Calculated properties

DD-PBE0 on HSE06 geometries predicts that the point defect Cr_C in C [Fd3̄m, No. 227] (charge -1, spin 1/2, about D2d symmetry, nucleus: Cr with 12 C at 1.78 to 2.57 Å, part of the defect and with the most spin) (remark: transition-metal guests' couplings missed their lab check; the orbital term is left out, and may be large) has a ⁵³Cr dipolar hyperfine coupling A_dip (A∥ = A_iso + 2A_dip) of -23.0 MHz.